Computed values

the reaction CH3NH* → CH3* + NH* on Al-terminated γ-TiAl(110)
functional: RPBE//rev-vdW-DF2
remark: not checked against measurements
ΔE_rxn (species adsorbed separately): -0.33 eV

gaseous C2N2, name: cyanogen
functional: ωB97X-D3(BJ)
zero-point energy: 0.455 eV
smallest harmonic wavenumber: 254 cm^-1
highest harmonic frequency ω_max: 2511 cm^-1

Al(CH3CH(CH2)CH3)2Cl(ads) on aluminum/rhodium-terminated RhAl(110)
functional: r²SCAN+rVV10//rev-vdW-DF2
remark: the same calculation in rev-vdW-DF2 missed its lab check on binding energies; an adsorbate has partly split
harmonic ΔG_ads at 200 °C, 10 Pa: -1.02 eV
harmonic ΔG_ads at 300 °C, 10 Pa: -0.72 eV
harmonic ΔG_ads at 400 °C, 10 Pa: -0.42 eV

rutile TiO2 with 4 O replaced by F and 1 titanium vacancy in a supercell of 8 formula units, lowest arrangement found, stress-free, space group C2/m
functional: HSE06 on r²SCAN+rVV10 geometries
remark: not checked against measurements
calculated energy gap: 3.82 eV

bare Ru(0001) surface, reaction Ru(tmm)(CO)3 → Ru(tmm)(CO)2* + CO* (Ru(tmm)(CO)3 = tricarbonyl(trimethylenemethane)ruthenium) at a full inhibitor layer of pyridine (bound by pyridine → pyridine*; 2.5 per nm²), 1.57 nm² cell
functional: optB88-vdW//r²SCAN+rVV10
remark: not checked against measurements; the inhibitors move aside, over an unknown barrier; the top may be a constrained point on the way into the layer
ΔE‡ relative to the separated reactants: 0.55 eV
inhibitor-induced shift in transition-state energy (inhibited minus uninhibited surface, each at its best site): 3.70 eV

3C-SiC [F-43m], Cr migration by the interstitial mechanism, path: the lowest for long-range travel, charge +1
functional: r²SCAN
remark: not checked against measurements
lowest principal value of the migration dipole tensor, P_saddle − ⟨P_ground⟩ with the ground state averaged over its orientations (positive when it dilates the lattice): -6.4 eV
intermediate principal value of the saddle-point elastic dipole tensor relative to the orientation-averaged ground state (positive = expansive): 11.6 eV
ΔP_max, largest principal elastic dipole of the transition state after subtracting the orientation-averaged ground-state dipole (positive for dilatation of the crystal): 11.6 eV

gaseous BMe2(NH2), name: aminodimethylborane
functional: binary-encounter-Bethe (BEB) theory on Hartree-Fock orbitals with an ωB97M-V threshold
remark: not checked against measurements
total electron-impact ionization cross section at 12 eV: 0.169 Å²
total electron-impact ionization cross section at 15 eV: 0.969 Å²
total electron-impact ionization cross section at 20 eV: 3.26 Å²
total electron-impact ionization cross section at 30 eV: 6.69 Å²
total electron-impact ionization cross section at 50 eV: 9.59 Å²
total electron-impact ionization cross section at 70 eV: 10.2 Å²

dissociative electron capture by gaseous C2F5I to give CF2ICF2 + F⁻, parent molecule: pentafluoroiodoethane
functional: r²SCAN-D4//ωB97X-D3(BJ)
remark: not checked against measurements
thermochemical threshold at 0 K: 1.76 eV

loss of H⁺ from [Ru(NH2OH)(H2O)5]²⁺ to form [Ru(NH2OH)(OH)(H2O)4]⁺ in aqueous solution, ligand, in any protonation state: hydroxylamine
functional: r²SCAN-D4/SMD//B3LYP-D4 with no outer waters and a literature proton hydration energy
remark: the same calculation in ωB97M-V/SMD missed its lab check; the method's mean absolute error on like measurements is 4.0 log units
negative base-10 logarithm of the acid dissociation constant at 25 °C: 6.6

clean m-HfO2(-111), one impact of a neutral 25 eV Ar atom, incident along the normal, on a line that passes 0.80 Å from O 1.2 Å below the top and 1.59 Å from Hf 1.2 Å below the top, slab at 0 K, at the moment of the greatest force on the projectile
functional: PBEsol on r²SCAN geometries
remark: not checked against measurements; one trajectory, not a mean
system potential energy measured from that of the unperturbed target and the free projectile: 12.22 eV

clean (110) surface of RuAl, Mo atom (bonded to 6 C, and to 2 Al of the surface) of intact adsorbed Mo(CO)6, coverage 1.00 per nm²
functional: RPBE ΔSCF on r²SCAN+rVV10 geometries
remark: its lab check passed, but had no case like this; its calibration, in a metal, may not carry over; at best metastable, as a reacted form is lower; less sure for a transition metal in a compound
BE(Mo 3d5/2) relative to the Fermi edge with single-line experimental calibration: 227.76 eV

Al2O3/Ge(001) system, interface 1, the upper (001) face of Ge against Al2O3
functional: HISS
remark: one small model of the interface; the same calculation in HSE06 missed its lab check
valence band offset of germanium with amorphous Al2O3, as VBM of germanium minus VBM of the amorphous Al2O3: 2.70 eV
conduction band offset, EC(a-Al2O3) − EC(Ge): 2.88 eV

wurtzite-structure GaN containing 8.33 at.% magnesium and 8.33 at.% titanium relative to total cations, (0001) film at +2% biaxial strain, one quasi-random Ga40Mg4Ti4N48 cell
functional: r²SCAN+rVV10
remark: not checked against measurements
squared thickness-mode coupling factor k_t²: 5.3 %

melt-quenched amorphous InGaZnO4 (quench rate 270 K/ps), In atom (neighbours O at 2.10, 2.14, 2.21, 2.27, 2.33 and 2.45 Å; nearest metal In at 3.15 Å), defect-free, quenched sample 6
functional: LAK ΔSCF on r²SCAN geometries
remark: not checked against measurements; a learned potential made the glass
XPS chemical shift ΔEb of the In 3d level relative to its mean in the defect-free film: 0.27 eV

the aqueous oxidation of the Si-Si bond of SiH-Si across the dimer of a nine-atom cage cut from Si(100) and capped with H (a cluster model of silicon) by H2O2, 3 further explicit waters, etchant at 1 mol/L, an alternative to the lowest path found, one-step oxidation
functional: PBE0-D3(BJ)/SMD//B3LYP-D4
remark: this method missed its lab check
ΔG‡ at 25 °C (maximum rise in G from the reactants or any prior minimum): 119.5 kJ mol⁻¹

otherwise H-covered Si(001)-2×1, band of the symmetric Si-H stretch of SiH2 bonded to Ge and Si (one mode per cell) at the reacting site after the step Si2H6(g) → Si2H5* + H* (at the two atoms of one dimer (bare Si and bare Ge)), 2.4 nm² cell
functional: rev-vdW-DF2
remark: not checked against measurements; the product may have lower forms
IIR per cell (E ⊥ surface): 3.5 km/mol

P in place of an interfacial Ni atom in the NiAl(110)/Ru(0001) coincidence cell, one solute atom per 0.93 nm², matched at 8:15 surface cells, rotated by 30°, Ru strained by -0.2% and -2.2%
functional: GGA-PBEsol
remark: not checked against measurements; an idealized interface, with no sites tried inside the Ru
lowest segregation energy, referenced to a substitutional site in bulk NiAl (negative values favour segregation): -2.11 eV

gaseous IrO2I2, name: diiododioxoiridium
functional: PBE0-D3(BJ)//ωB97X-D3(BJ)
remark: not checked against measurements; the double hybrid and the other functionals disagree
vertical ionisation energy (VIE): 9.02 eV

α-cristobalite SiO2 (101) with silanol number αOH = 4.9 nm⁻² (single silanols), Cl atom (bonded to Zr; accepting an H bond from O; one of 4 alike) of intact adsorbed ZrCl4, coverage 0.61 per nm²
functional: HSE06 ΔSCF on r²SCAN+rVV10 geometries
remark: not checked against measurements
Cl 2p3/2 binding energy shift relative to Cl bonded to Zr in gas-phase ZrCl4: -1.96 eV

BaIn [Cmcm], r2SCAN structure, axes c < a < b
functional: r²SCAN + spin-orbit coupling
areal ballistic conductance for transport normal to the (111) plane: 0.127 ×10¹⁵ S/m²

transition state of the gas-phase reaction Hf(N(CH3)2)3Cp + Si(NH2)4 → Hf(NHSi(NH2)3)(N(CH3)2)3 + CpH, singlet path; second reactant: a molecular model of an amino group; surface modeled: silicon nitride
functional: ωB97X-D3(BJ)
remark: another of the model's groups binds in the highest saddle, which may lie too low
magnitude of the imaginary vibrational frequency: 1372 cm^-1
Hf···N separation in the additional bonding contact between the reactants: 2.41 Å
Hf-N Mayer bond order (extra bond between the reactants): 0.42
net Hirshfeld charge on the first reactant moiety: -0.11 e

the aqueous equilibrium [Ag(CN)2]⁻ + CN⁻ ⇌ [Ag(CN)3]²⁻, ligand, in any protonation state: cyanide
functional: DLPNO-CCSD(T)/CBS//B3LYP-D4 plus ωB97M-V/SMD solvation with no outer waters
remark: the same calculation in ωB97M-V/SMD missed its lab check; the method's mean absolute error on like measurements is 9.5 log units
binding constant expressed as log10 K at 25 °C: 0.5

YAuIn [P-62m]
functional: r²SCAN
lattice parameter a: 7.730 Å
cell length c: 3.964 Å
experimental value: a = 7.684, c = 3.909 Å (Fe2P type, sample contained a second phase, X-ray powder diffraction)

the gas-phase dissociative electron attachment e⁻ + ZrH2F2 → ZrHF2 + H⁻
functional: CCSD(T)//ωB97X-D3(BJ)
remark: not checked against measurements
thermochemical threshold at 0 K: 2.43 eV